Simulation summary

| crystal | space group | case | method | remark | result |
|---|---|---|---|---|---|
| LiRuGa2 | - | (110) film, about 11 Å thick, with In for the outermost Ga | DFT (LDA) | - | density of electronic states g(E) within roughly 0.2 eV on either side of the Fermi level 0.526 states/eV per atom |
| ScCu2GaO4 | P-3m1 | (11-20) surface, 7.7 Å film | r²SCAN+D3(BJ) | - | surface energy σ 1.32 J/m2 |
| hexagonal GeO2 | - | (0001) facet, 7.6 Å film | HSE06@PBE | - | valence band maximum below the vacuum level 9.63 eV |
| ZrPtSi | Pnma | (001) surface, 3.8 Å film | DFT (LDA) | doubtful: it includes the strain energy of another functional's geometry | surface energy σ 2.59 J/m2 |
| Sc4AlInN6 | Cmmm | - | MACE-MPA-0 (machine-learned potential) | - | B_0 196 GPa |
| NbWSSe3 | P3m1, no. 156 | S_{i}⁰, 24-atom cell, from the pure elements | r²SCAN+rVV10 | doubtful: it includes the strain energy of another functional's geometry | formation enthalpy 2.39 eV |
| Ge2SiN4 | I-42d, no. 122 | - | DFT-HSE06 | - | calculated maximum gap around the Fermi energy 4.171 eV; calculated HOMO-LUMO gap 4.171 eV |
| FePCl | Pmn21 | neutral P-on-Cl antisite, 24-atom cell, from the pure elements | DFT-PBE | - | formation enthalpy 0.58 eV |
| Al2NP | P3m1, no. 156 | - | DFT-PBEsol | doubtful: it includes the strain energy of another functional's geometry | E_form -0.71 eV atom⁻¹ |
| TaNb2AlCN3 | Pmm2, no. 25 | - | DFT-PBE | - | cell volume per atom 10.5 Å³/atom |
| LaBC | I4mm, no. 107 | v_{B}⁰, 24-atom cell | DFT-r2SCAN | - | mean radial shift ⟨Δr⟩ of the defect's first neighbours (negative if inward) -0.335 Å; largest host-atom relaxation distance 0.335 Å |
| Ge3C | P-4m2, no. 115 | - | DFT-r2SCAN | - | speed of sound (shear waves, polycrystal) 3.708 km s⁻¹; Debye temperature from elastic constants 474.9 K |